{"compound": "Li2BiNbO6", "space_group": "P4/m", "system": "under 16 GPa", "method": "PBEsol", "V/N [Å³/atom]": 10.9}
{"compound": "ordered Ge1.5Si1.5N4", "space_group": "C2", "system": "(001) biaxial strain, ε = +1.5%", "method": "PBEsol", "me* [m_e]": 0.35}
{"compound": "Cs2CaH2Cl2", "space_group": "P4/mmm", "method": "LDA", "V/N [Å³/atom]": 28.5}
{"compound": "In2GaAlN4", "space_group": "Fmm2", "method": "vdW-DF", "calculated energy gap [eV]": 0.74}
{"compound": "InGaAl2N4", "space_group": "I-4", "system": "under uniaxial strain of -2.4% in the [100] direction", "method": "PBE0@PBE", "calculated Eg (direct) [eV]": 4.080}
{"compound": "Pb3SSeTe", "space_group": "I4mm", "method": "RPBE", "V/N [Å³/atom]": 33.1}
{"compound": "TiTaO4", "space_group": "Cmmm", "system": "under 10 GPa", "method": "LDA+U", "N(E) within ~0.2 eV of EF [states/eV per atom]": 0.454, "spin polarization near the Fermi level [%]": 45.40, "largest atomic spin magnetic moment [μ_B]": 0.350}
{"compound": "PtCoOSe", "space_group": "R3m", "system": "+0.75% uniaxial strain along [1-100]", "method": "optB88-vdW", "remark": "doubtful", "N(E) within ~0.2 eV of EF [states/eV per atom]": 0.437}